{"compound": "As1 B4 P3", "space_group": "P3m1, no. 156", "method": "Slack's formula on r2SCAN's elastic constants", "lattice thermal conductivity at 300 K by Slack's formula [W/(m K)]": 140.1}